tin oxide (SnO) in Pmn2_1, #31, -1% isotropic strain within the (010) plane by rVV10 -> lowest optical phonon frequency at Γ (imaginary shown as negative) 93.26 cm^-1
iron nickel boride (FeNiB) in Ima2, #46, at 4 gigapascals by GGA-PBEsol -> maximum first-shell B–neighbour separation r_max 2.138 Å, dilatation ΔV/V -1.495 %